First-principles data

hexagonal boron nitride, Al–C complex (AlB–CB), q = -1, C1, experimental lattice constants by GGA-PBEsol (remark: the defect's name may not fit its relaxed structure) => d_min(C–N) at the defect 1.318 Å
bare Mo(110), C atom (bonded to N and 3 C) of intact adsorbed tBuNH2, coverage 0.89 per nm² by r2SCAN+rVV10 => bonded C–N distance 1.50 Å, minimum C–C bond length 1.52 Å, longest C–C bond length 1.53 Å, height z (z = 0 at the top heavy atom of the adsorbate-free surface) 3.5 Å
hydroxylated monoclinic ZrO2(001), with 7.5 bridging OH per nm², C atom (in C12H29N3Ta; bonded to N and 3 C) of the adsorbed product of the step O-H* + Ta(NtBu)(NEt2)3 → O-Ta(NtBu)(NEt2)2* + HNEt2, coverage 0.93 per nm² by r2SCAN+rVV10 (remark: the product may have lower forms) => bonded C–N distance 1.44 Å, bond distance R(C–C) 1.54 Å, height z (z = 0 at the top heavy atom of the adsorbate-free surface) 2.8 Å